bare AlN(10-10), ordered monolayer of the carboxylic acid C13H26O2 (R-COOH → RCOO* + H*, R = dodecyl, H* on a surface anion) by rev-vdW-DF2 (remark: not checked against measurements; a small difference, which magnifies errors) -> reaction energy ΔE<sub>r</sub> per molecule inserted into the monolayer (from 2.59 to 3.24 molecules/nm², negative if downhill) -5.8 eV, reaction energy ΔE<sub>r</sub> per molecule inserted into the monolayer (from 3.24 to 4.32 molecules/nm², negative if downhill) -3.2 eV